{"compound": "Cd3SiO5", "space_group": "P4/nmm", "system": "Dy on Cd's site, site 4d at 0 0 0, in the growth that favours it most", "method": "r2SCAN with HSE06 band edges", "remark": "further charges may be stable", "formation energy in the +1 charge state with the Fermi level at the valence band maximum [eV]": -2.19, "formation energy in the 0 charge state with the Fermi level at the valence band maximum [eV]": 0.31}
{"compound": "scandium oxysulfide", "space_group": "P63/mmc, hexagonal", "method": "r2SCAN", "heat of formation [eV/atom]": -3.34, "lab value": "formation enthalpy -1828 kJ/mol (hexagonal, 298 K)"}
{"compound": "ordered In0.875Al0.125As", "space_group": "F-43m, cubic", "method": "r2SCAN+rVV10 with HSE06 band edges", "p-type pinning energy E_pin(p) − E_VBM [eV]": -0.44, "n-type doping limit below the CBM [eV]": -0.96}
{"compound": "TiAl3", "space_group": "I4/mmm", "system": "dilute Co solute", "method": "r2SCAN", "remark": "it replaces Al", "solution energy E_sol at solute saturation [eV]": 0.66, "volume difference relative to the pure host [Å³ per solute atom]": -5.1, "solute magnetic moment [Bohr magnetons]": 1.6}
{"compound": "alpha-manganese molybdate(010) surface", "system": "2 O (out of 6 O) termination above Mn, a half layer of Mo, 4 O (out of 6 O) and Mn2Mo2O4", "method": "r2SCAN+U", "sphere-integrated magnetisation of the outermost manganese atoms [Bohr magnetons]": 4.05}
{"compound": "LuY3O6", "space_group": "C2", "system": "Lu vacancy, site 2a at 0 0.5 0", "method": "r2SCAN with HSE06 band edges", "E_ZPL (electron capture, initial charge -2) [eV]": 3.66, "relaxation energy for electron capture in charge state -2 [eV]": 1.11, "⟨ħω⟩ (e⁻ capture, initial q = -2) [meV]": 47, "lower limit on the Huang–Rhys factor for electron capture by a center of charge -2": 23.6, "classical barrier for nonradiative electron capture in the -2 charge state [eV]": 1.47, "vertical emission energy for radiative electron capture by the -2 state [eV]": 2.55}
{"compound": "yttrium orthovanadate", "space_group": "I41/amd, tetragonal", "system": "Cl_O center", "method": "HSE06", "remark": "further charges may be stable", "ε(0/+) − E_v [eV]": 2.90, "E_c − ε(0/+) [eV]": 1.67}
{"compound": "Zr3O3N2", "space_group": "Cmcm, orthorhombic", "system": "N_O center, multiplicity 4, Wyckoff letter c, fractional position 0, 0.75, 0.25", "method": "HSE06", "remark": "further charges may be stable", "ε(-/0) − E_v [eV]": 0.37, "E_c − ε(-/0) [eV]": 3.71}